Simulation summary

We ran DFT (r2SCAN) on ordered Nb₃In₀.₅Al₀.₅ (space group Pm3̄) and found that its CIELAB lightness is 80, its CIELAB a* (+ red, − green) is 4, its CIELAB b* is 0.00 and its C*ab is 4.